| formula | symmetry | method | heat of formation [eV/atom] |
|---|---|---|---|
| Au5Ni | P4/mmm | r2SCAN+rVV10 | 0.04 |
| CaNiZnSi2 | I-4m2, #119 | LDA | -0.55 |
| ordered Sc0.25In0.5Ga0.25N | Pmm2, #25 | HSE06 | -0.34 |
| ordered Mg0.5Cd0.5Se0.75S0.25 | P1, #1 | r2SCAN | -1.09 |